First-principles data

TiNi6Pb (P4/mmm); PBEsol; enthalpy of formation -0.2 eV per atom